Computed values

## La<sub>6</sub>Ge<sub>3</sub>N<sub>2</sub> [I4/mmm]
r2SCAN meta-GGA results
shear modulus: 29.1 GPa
Young's modulus: 75.6 GPa
Poisson ratio: 0.30
density: 5.97 g/cm³
hydrostatic bulk modulus: 63.3 GPa
universal anisotropy index: 0.71

## KNa<sub>2</sub>NpO<sub>4</sub> [Fmmm]
r2SCAN meta-GGA results
volume: 14.3 Å³/atom

## Sr<sub>2</sub>Rh<sub>3</sub>Ga<sub>5</sub> [Ibam]
r2SCAN meta-GGA results
volume: 19.2 Å³/atom

## ScWMo4 [C2/m]
r2SCAN meta-GGA results
remark: metallic, and in good metals electrons carry most of the heat
bulk over shear modulus: 2.19
longitudinal sound speed: 5.78 km/s
transverse sound speed: 3.08 km/s
mean sound speed: 3.44 km/s
Debye temperature: 405 K
minimum lattice thermal conductivity: 1.0 W/(m K)

## Hg<sub>6</sub>TiP<sub>4</sub>Cl<sub>7</sub> [Pa-3]
r2SCAN meta-GGA results
nearest neighbours (P–P): 2.22 Å
nearest neighbours (Ti–Cl): 2.42 Å
nearest neighbours (Hg–P): 2.46 Å
nearest neighbours (P–Cl): 3.32 Å

## ScPd2AgAl2 [P-3m1]
r2SCAN meta-GGA results
wavelength (dip in reflectance): 440 nm
reflectance (dip in reflectance): 40 %

## C<sub>11</sub>H<sub>12</sub>AgBrN<sub>2</sub> [P-1]
r²SCAN+rVV10 results
electron density of states mass: 7.7 m_e
effective density of conduction states at 300 K: 5.4e+20 per cm³
distance to the next conduction band: 0.29 eV
hole mass: 1.7 m_e
hole density of states mass: 3.4 m_e
effective density of valence states at 300 K: 1.6e+20 per cm³

## YbOBr [P4/nmm]
r²SCAN+rVV10 results
site moments (Yb): 0.91 μB
site moments (O): 0.07 μB

## C<sub>10</sub>H<sub>16</sub>N<sub>2</sub>O<sub>4</sub> [P2<sub>1</sub>]
r²SCAN+rVV10 results
mean Bader basin volume (C): 9.8 Å³
mean Bader basin volume (H): 5.6 Å³
mean Bader basin volume (O): 16.3 Å³
mean Bader basin volume (N): 8.2 Å³

## ZrNi2Si2 [I4/mmm]
r2SCAN meta-GGA results
absorption of a small sphere in water (400 to 700 nm): 15 μm²/μm³
absorption of a small sphere in water (700 to 1350 nm): 8.7 μm²/μm³

## LaCoB<sub>5</sub>O<sub>10</sub> [P2<sub>1</sub>/c]
r²SCAN+U results
energy above hull: 0.0 meV/atom
density: 4.29 g/cm³

## CaAsP [Cc]
r2SCAN meta-GGA results
quadrupole coupling size (As): 214 MHz
highest NQR line (As): 110 MHz
field gradient Vzz (P): -11.2 ×10²¹ V/m²
field gradient's asymmetry (P): 0.51

## NaCeScCl6 [C2/c]
r²SCAN+U results
site moments (Ce): 1.21 μB
site moments (Sc): 0.42 μB

## ZnCoIrO<sub>6</sub> [P-31c]
r²SCAN+U results
elastic constant (C11): 313 GPa
elastic constant (C12): 140 GPa
elastic constant (C13): 101 GPa
elastic constant (C33): 177 GPa
elastic constant (C44): 58.6 GPa
elastic constant (C15): -18.5 GPa

## C11H14ClN3O [P21]
r²SCAN+rVV10 results
formation energy: -0.23 eV/atom

## TiNbSnB [P-6m2], tin-119 Mössbauer spectra
r2SCAN meta-GGA results
mean isomer shift against CaSnO3 or SnO2: 2.03 mm/s